hafnium vanadium nitride HfV3N4 (Pmm2, #25)
functional: rSCAN
calculated E_gap: 0.0 eV

PtPd2Au intermetallic (P4/mmm, #123)
functional: PET-MAD-S 1.6 (machine-learned potential)
lowest zone-center optical phonon frequency (negative if imaginary): 106.5 1/cm

MgPtAl5 intermetallic (P4/mmm, #123)
functional: DFT-HSE06
remark: doubtful: it includes the strain energy of another functional's geometry
heat of formation: -0.4 eV per atom

Mn4Al4SiGe3 (I4mm)
functional: DFT-r2SCAN
average volume per atom: 15 Å3/atom